DFT results

1. chromic fluoride (space group R-3c), FM: PBEsol maximum local spin moment 2.723 μB; vs experimental value: CrF3 (rhombohedral VF3 type, R-3c): ordered moment 3 μB (for Cr, neutron diffraction)
2. yttrium manganese niobium oxide (YMn2NbO6) (space group P21/c): r2SCAN maximum local spin moment 4.500 μB